First-principles data

We ran r2SCAN on Cs2Rb8Cr11Te16 (Cm) and found that its volumetric mass density is 4.41 g/cm^3, its energy above the lowest-energy combination of other phases is 37 meV atom⁻¹ and its E_coh is 2.94 eV per atom.
When CoIr₂Se₄ (Fd3̄m, no. 227) is calculated with r2SCAN, the volumetric mass density is 9.01 g/cm^3, the energy above the lowest-energy combination of other phases is 12 meV atom⁻¹ and the E_coh is 4.50 eV per atom.
Measurements on Hf0.5Ti0.5O2 (Pbcn) find a density of 7.21 g/cm³. When ordered Hf₀.₅Ti₀.₅O₂ (P2/c, no. 13) is calculated with r2SCAN, the volumetric mass density is 7.67 g/cm^3, the energy above the lowest-energy combination of other phases is 17 meV atom⁻¹ and the E_coh is 7.28 eV per atom.
We ran r2SCAN on K₈BaMg₁₆Ga₆F₄₈ (Fm3̄m, no. 225) and found that its volumetric mass density is 3.57 g/cm^3, its energy above the lowest-energy combination of other phases is 83 meV atom⁻¹ and its E_coh is 4.56 eV per atom.